Q: What does SevenNet-l3i5 (machine-learned potential) give for Nb6Mo5Mn [Immm, no. 71] (remark: without LO-TO splitting)?
A: The highest Γ-point phonon frequency is 206 cm^-1.

Q: What does optB88-vdW give for the (0001) surface of Ta2W [P-3m1] (8.5 Å film)?
A: The vacuum work function is 4.07 eV.

Q: What does PET-OMat-S (machine-learned potential) give for Mo10B4AsP [I422, no. 97]?
A: The V/N is 12.7 A^3/atom.

Task: estimate the HSE12s result for RhCoZnAl [F-43m].
Answer: computed VBM–CBM gap 0.00 eV

Q: What does rev-vdW-DF2 give for SnGe3Te4 [Cmc21] (remark: doubtful: the cell and its end members may not have kept one structure)?
A: The mixing enthalpy with respect to Pnma SnTe and Pnma GeTe is 31.73 meV/atom.

Task: estimate the DFT-PBEsol result for neutral v_{La} (site 4 of 4) in MgLa9Sn2 [P4/mmm, no. 123] (24-atom cell, from the pure elements).
Answer: energy of formation 1.39 eV

Q: What does DFT-r2SCAN give for the (0001) facet of Mg6IrPd2 [P-3m1, no. 164] (8.5 Å film) (remark: doubtful)?
A: The DOS near E_F (about ±0.2 eV) is 0.393 states/eV per atom.

Q: What does HISS give for V6MoFe [Pm-3]?
A: The DOS near E_F (about ±0.4 eV) is 0.782 states/eV per atom.

Task: estimate the DFT (LDA) result for Mg2GaAl2 [P2/m, no. 10] (remark: doubtful: it includes the strain energy of another functional's geometry).
Answer: ΔE_f -0.03 eV per atom

Task: estimate the DFT (LDA) result for hexagonal zirconium monoxide.
Answer: DOS near E_F (about ±0.4 eV) 0.114 states/eV per atom

Q: What does MACE-MPA-0 (machine-learned potential) give for NiAuSn6 [C2/m, no. 12]?
A: The bulk modulus K is 55 GPa.

Task: estimate the DFT-r2SCAN result for a (100)-oriented film of Rb2NbO3F (about 10 Å thick, with K for the outermost Rb).
Answer: CBM depth below vacuum 3.18 eV

Task: estimate the DFT-r2SCAN result for the (100) facet of Ti4Nb2CN5 [C2/m, no. 12] (9.1 Å film).
Answer: DOS near E_F (about ±0.2 eV) 0.444 states/eV per atom

Task: estimate the DFT-r2SCAN result for the (100) facet of CuTa2O6 (copper(II) tantalate) [Imm2, no. 44] (11.3 Å film).
Answer: net magnetic moment μ 0.11 μB per atom

Task: estimate the DFT-HSE06 result for IrNiCu2 [P4mm] (remark: doubtful: it includes the strain energy of another functional's geometry).
Answer: ΔE_f 0.16 eV per atom

Q: What does DFT-r2SCAN give for the (100) facet of Ti2Nb3Ru5 [C2/m, no. 12] (6.5 Å film)?
A: The DOS near E_F (about ±0.2 eV) is 0.926 states/eV per atom.

Task: estimate the MS1 result for the (110) surface of SnGe2Te6 [C2/c] (8.7 Å film).
Answer: computed VBM–CBM gap 0.00 eV

Task: estimate the DFT (LDA) result for Mg2Au4AgAl [R-3m, no. 166].
Answer: DOS near E_F (about ±0.4 eV) 0.264 states/eV per atom

Task: estimate the DFT-PBEsol result for the (001) facet of Ti2Fe3Pt4 [C2/m, no. 12] (15.3 Å film).
Answer: net magnetic moment μ 0.87 μB per atom

Task: estimate the PET-OMat-S (machine-learned potential) result for C_{Ge} (next to 2 Ge, 2 Ta and 7 V) in Ta3V7Ge6 [P-62m, no. 189] (1 in 12).
Answer: substitution energy E_sub 1.55 eV

Task: estimate the TASK result for Sr2Ni2S5O [Amm2, no. 38].
Answer: computed VBM–CBM gap 0.00 eV

Task: estimate the r2SCAN+rVV10 result for CuAu-I-type NiMn.
Answer: net magnetic moment μ 2.39 μB per atom

Task: estimate the mTASK result for O_{N} (site 4 of 5) in ScAl4N5 [Cm, no. 8] (1 in 15).
Answer: total spin moment per cell 1 μ_B and largest single-site spin moment (m_max) 0.284 μ_B

Task: estimate the DFT-HSE06 result for the (11-20) facet of Pb4GeTe5 [R-3m, no. 166] (8.9 Å film).
Answer: CBM depth below vacuum 3.71 eV